{"formula": "reaction Ru(EtCp)(dmpd)* + O* → Ru(cyclo[C(CHCH3)CHCHCHCH])(dmpd)* + OH* on Ru(0001) precovered with 5.0 O per nm²", "case": "1.59 nm² cell, dmpd: 2,4-dimethylpentadienyl", "xc": "RPBE//rev-vdW-DF2", "remark": "no saddle, and the path may rise further", "top of the proposed energy profile, referenced to the individually adsorbed reactants [eV]": 1.72}
{"formula": "surface reaction CH3OH(ads) + Cl(ads) → CH3O(ads) + HCl(ads) on Mo(110)", "xc": "RPBE//rev-vdW-DF2", "remark": "probably too high; no saddle, and the path may rise further", "top of the proposed energy profile, referenced to the individually adsorbed reactants [eV]": 1.44}
{"formula": "H2O* + O* → 2 OH* on the Al-terminated RuAl(100) surface", "xc": "RPBE//rev-vdW-DF2", "remark": "no saddle, as the path falls straight to the products", "top of the proposed energy profile, referenced to the individually adsorbed reactants [eV]": 0.01}
{"formula": "the reaction HBr* + O* → OH* + Br* on W(110)", "xc": "rev-vdW-DF2", "remark": "this method missed its lab check; no saddle, as the path falls straight to the products; the top lies below the separated reactants or products", "top of the proposed energy profile, referenced to the individually adsorbed reactants [eV]": -0.10}